Simulation summary

Compound, Space group, Case, Method, Remark, Strain averaged over the two transverse directions [%]
MnFeNi, "I4mm, tetragonal", +0.75% [001] uniaxial strain, DFT (PBE), not the ground state, -0.209
ordered In₀.₅Al₀.₅P, "P4̄m2, tetragonal", +0.5% [001] uniaxial strain, DFT (PBEsol), -, -0.172
Fe2P-type BaCl₂, -, -3% [0001] uniaxial strain, DFT (PBEsol), -, 0.885
Al3P2As, P3m1, +0.75% uniaxial strain along [1-100], DFT (PBE), -, -0.181
La₂Y₂Lu₂O₉, "P3m1, trigonal", -2.4% [0001] uniaxial strain, r2SCAN meta-GGA, -, 0.645
MgFeO₃, "R3̄, rhombohedral", +2% [0001] uniaxial strain, DFT (PBEsol), -, -0.481
hcp Mg, "P6₃/mmc, hexagonal", +0.75% [112̄0] uniaxial strain, DFT (PBEsol), -, -0.441
Mg₅In, "P6̄2m, hexagonal", +0.75% [0001] uniaxial strain, DFT (PBE), -, -0.245